DFT results

We ran r2SCAN on an In atom (bonded to 4 O and 1 H; to 5 O without the defect; 2.27 Å from the defect) at an O vacancy holding two H (charge +2; as one H on metal and a hydroxyl; the missing O was bonded to 2 In, 1 Ga and 1 Zn; nearest metals Ga at 1.9 Å, Zn at 2.1 Å, In at 2.3 Å, In at 2.5 Å and Zn at 3.3 Å) in a-InGaZnO4 (cooling rate 3 K/ps) (remark: such values missed their lab check, which had only other elements; a learned potential made the glass) and found that its ¹¹⁵In nuclear quadrupole coupling constant (C_Q) is 319 MHz and its electric-field-gradient (EFG) asymmetry η is 0.22. We ran HSE06 on r2SCAN geometries on an In atom (bonded to 5 O; 3.40 Å from the defect) at an O vacancy holding one H (charge +1; as H on metal; the missing O was bonded to 2 In and 2 Zn; nearest metals Zn at 2.0 Å, In at 2.1 Å, In at 2.4 Å, Zn at 2.6 Å and Zn at 3.1 Å) in amorphous In-Ga-Zn oxide (In:Ga:Zn = 3:1:1) (remark: such values missed their lab check, which had only other elements; a learned potential made the glass) and found that its ¹¹⁵In nuclear quadrupole coupling constant (C_Q) is 154 MHz. We ran LAK on r2SCAN geometries on an In atom (bonded to 5 O at 2.07 to 2.23 Å) in amorphous In-Ga-Zn oxide (In:Ga:Zn = 1:3:2) (defect-free, quenched sample 7) (remark: such values missed their lab check, which had only other elements; a learned potential made the glass) and found that its ¹¹⁵In nuclear quadrupole coupling constant (C_Q) is -221 MHz. When an In atom (bonded to 7 O; 3.93 Å from the defect) at an O vacancy (charge +2; the missing O was bonded to 1 In and 3 Zn; nearest metals Zn at 2.0 Å, In at 2.3 Å, Zn at 2.4 Å, Zn at 2.5 Å and In at 3.6 Å) in amorphous In-Ga-Zn oxide (In:Ga:Zn = 5:1:6) is calculated with LAK on r2SCAN geometries (remark: such values missed their lab check, which had only other elements; a learned potential made the glass), the ¹¹⁵In nuclear quadrupole coupling constant (C_Q) is 211 MHz. When an In atom (bonded to 5 O; 2.95 Å from the defect) at interstitial H (charge -1; as a hydroxyl; nearest metals Zn at 2.1 Å, Zn at 2.3 Å, Ga at 2.3 Å, In at 2.7 Å and In at 3.0 Å) in amorphous phase of In-Ga-Zn-O with 2:1:1 cation stoichiometry is calculated with LAK on r2SCAN geometries (remark: such values missed their lab check, which had only other elements; a learned potential made the glass; it may ionize in a larger cell; metals trap two of the electrons, and in HSE06 such forms are almost never as stable as charge +1), the ¹¹⁵In nuclear quadrupole coupling constant (C_Q) is 189 MHz. When an In atom (bonded to 6 O at 2.09 to 2.26 Å) in amorphous phase of In-Ga-Zn-O with 5:1:3 cation stoichiometry (pristine, quenched model 1) is calculated with LAK on r2SCAN geometries (remark: such values missed their lab check, which had only other elements; a learned potential made the glass), the ¹¹⁵In nuclear quadrupole coupling constant (C_Q) is 112 MHz. We ran HSE06 on r2SCAN geometries on an In atom (with a share of the trapped electrons; neighbours O at 2.16, 2.17 and 2.25 Å; nearest metal In at 2.93 Å; 4.36 Å from the defect) at interstitial H (charge -1; as a hydroxyl; nearest metals Zn at 2.5 Å, In at 2.6 Å, In at 2.7 Å, Zn at 2.8 Å and In at 2.8 Å) in amorphous indium-zinc oxide (1:1 In:Zn) (remark: such values missed their lab check, which had only other elements; a learned potential made the glass; it may ionize in a larger cell; metals trap two of the electrons, and in HSE06 such forms are almost never as stable as charge +1; includes a lasting rearrangement of the glass) and found that its ¹¹⁵In nuclear quadrupole coupling constant (C_Q) is 249 MHz and its electric-field-gradient (EFG) asymmetry η is 0.68. When an In atom (bonded to 5 O at 2.09 to 2.22 Å) in amorphous phase of In-Ga-Zn-O with 2:2:1 cation stoichiometry (pristine, quenched model 1) is calculated with r2SCAN (remark: such values missed their lab check, which had only other elements; a learned potential made the glass), the ¹¹⁵In nuclear quadrupole coupling constant (C_Q) is -161 MHz and the electric-field-gradient (EFG) asymmetry η is 0.62. When an In atom (bonded to 5 O and 1 H; to 6 O without the defect; 2.28 Å from the defect) at an O vacancy holding two H (charge +2; as one H on metal and a hydroxyl; the missing O was bonded to 3 In and 1 Zn; nearest metals Zn at 1.9 Å, In at 2.0 Å, In at 2.3 Å, In at 2.9 Å and Zn at 3.7 Å) in amorphous In-Ga-Zn oxide (In:Ga:Zn = 1:1:2) is calculated with HSE06 on r2SCAN geometries (remark: such values missed their lab check, which had only other elements; a learned potential made the glass), the ¹¹⁵In nuclear quadrupole coupling constant (C_Q) is -296 MHz. When an In atom (bonded to 5 O; to 6 O without the defect; 2.74 Å from the defect) at interstitial H (charge -1; as a hydroxyl; nearest metals Ga at 2.4 Å, In at 2.6 Å, In at 2.7 Å, Ga at 2.8 Å and Ga at 2.9 Å) in amorphous indium-gallium oxide (1:1 In:Ga) is calculated with r2SCAN (remark: such values missed their lab check, which had only other elements; a learned potential made the glass; the structure isn't a minimum in HSE06; metals trap two of the electrons, and in HSE06 such forms are almost never as stable as charge +1; includes a lasting rearrangement of the glass), the ¹¹⁵In nuclear quadrupole coupling constant (C_Q) is -300 MHz and the electric-field-gradient (EFG) asymmetry η is 0.53. We ran r2SCAN on an In atom (bonded to 5 O; 3.79 Å from the defect) at interstitial H (charge +1; as a hydroxyl; nearest metals In at 2.5 Å, Ga at 2.7 Å, In at 2.7 Å, In at 2.9 Å and Ga at 2.9 Å) in amorphous In-Ga-Zn oxide (In:Ga:Zn = 2:1:2) (remark: such values missed their lab check, which had only other elements; a learned potential made the glass) and found that its ¹¹⁵In nuclear quadrupole coupling constant (C_Q) is -157 MHz and its electric-field-gradient (EFG) asymmetry η is 0.68. When an In atom (bonded to 6 O; 3.76 Å from the defect) at an O vacancy holding one H (charge -1; as H on metal; the missing O was bonded to 3 In and 1 Ga; nearest metals In at 1.7 Å, Ga at 2.2 Å, In at 2.2 Å, Ga at 2.5 Å and Ga at 3.5 Å) in amorphous indium-gallium oxide (2:1 In:Ga) is calculated with LAK on r2SCAN geometries (remark: such values missed their lab check, which had only other elements; a learned potential made the glass; metals trap two of the electrons, and in HSE06 such forms are almost never as stable as charge +1), the ¹¹⁵In nuclear quadrupole coupling constant (C_Q) is 63 MHz. When an In atom (bonded to 5 O; 2.90 Å from the defect) at interstitial H (charge +1; as a hydroxyl; nearest metals In at 2.5 Å, In at 2.7 Å, In at 2.7 Å, In at 2.9 Å and In at 3.0 Å) in amorphous In-Ga oxide (In:Ga = 3:1) is calculated with r2SCAN (remark: such values missed their lab check, which had only other elements; a learned potential made the glass; includes a lasting rearrangement of the glass), the ¹¹⁵In nuclear quadrupole coupling constant (C_Q) is 246 MHz and the electric-field-gradient (EFG) asymmetry η is 0.43. When an In atom (bonded to 6 O at 2.14 to 2.31 Å) in amorphous indium-zinc oxide (5:1 In:Zn) (pristine, quenched model 2) is calculated with HSE06 on r2SCAN geometries (remark: such values missed their lab check, which had only other elements; a learned potential made the glass; the sign means little, as η is near 1), the ¹¹⁵In nuclear quadrupole coupling constant (C_Q) is -189 MHz. When an In atom (bonded to 6 O at 2.05 to 2.48 Å) in amorphous phase of In-Ga-Zn-O with 4:2:3 cation stoichiometry (pristine, quenched model 6) is calculated with r2SCAN (remark: such values missed their lab check, which had only other elements; a learned potential made the glass), the ¹¹⁵In nuclear quadrupole coupling constant (C_Q) is -259 MHz and the electric-field-gradient (EFG) asymmetry η is 0.33. We ran r2SCAN on an In atom (bonded to 5 O; 3.97 Å from the defect) at an O vacancy (charge 0; the missing O was bonded to 3 In; nearest metals In at 1.7 Å, In at 2.1 Å, In at 2.3 Å, In at 3.3 Å and In at 4.0 Å) in a-In2O3 (remark: such values missed their lab check, which had only other elements; a learned potential made the glass; the structure isn't a minimum in HSE06; it may ionize in a larger cell) and found that its ¹¹⁵In nuclear quadrupole coupling constant (C_Q) is -100 MHz and its electric-field-gradient (EFG) asymmetry η is 0.52. We ran r2SCAN on an In atom (bonded to 6 O; 3.61 Å from the defect) at interstitial H (charge +1; as a hydroxyl; nearest metals In at 2.6 Å, Zn at 2.6 Å, In at 2.7 Å, In at 3.1 Å and In at 3.2 Å) in amorphous indium-zinc oxide (2:1 In:Zn) (remark: such values missed their lab check, which had only other elements; a learned potential made the glass; includes a lasting rearrangement of the glass) and found that its ¹¹⁵In nuclear quadrupole coupling constant (C_Q) is 149 MHz and its electric-field-gradient (EFG) asymmetry η is 0.44. When an In atom (bonded to 5 O at 2.09 to 2.25 Å) in amorphous phase of In-Ga-Zn-O with 3:1:2 cation stoichiometry (pristine, quenched model 5) is calculated with r2SCAN with semicore states (remark: such values missed their lab check, which had only other elements; a learned potential made the glass), the ¹¹⁵In nuclear quadrupole coupling constant (C_Q) is 196 MHz. We ran LAK on r2SCAN geometries on an In atom (bonded to 5 O; to 6 O without the defect; 2.37 Å from the defect) at an O vacancy holding one H (charge -1; as H on metal; the missing O was bonded to 3 In; nearest metals In at 2.1 Å, In at 2.2 Å, In at 2.4 Å, Ga at 2.9 Å and In at 3.5 Å) in amorphous phase of In-Ga-Zn-O with 10:1:1 cation stoichiometry (remark: such values missed their lab check, which had only other elements; a learned potential made the glass; it may ionize in a larger cell; metals trap two of the electrons, and in HSE06 such forms are almost never as stable as charge +1; includes a lasting rearrangement of the glass; the sign means little, as η is near 1) and found that its ¹¹⁵In nuclear quadrupole coupling constant (C_Q) is 178 MHz.